DFT results

| Compound | System | Functional | Remark | Quadrupole coupling C_Q of ¹⁷O [MHz] |
|---|---|---|---|---|
| underdense amorphous InGaZnO$_{4}$ of density 5.24 g/cm³ | O atom (bonded to 2 In and 1 Ga at 1.83 to 2.11 Å), pristine structure from quench run 1 | HSE06 on r2SCAN geometries | such values missed their lab check; a learned potential made the glass | 6.14 |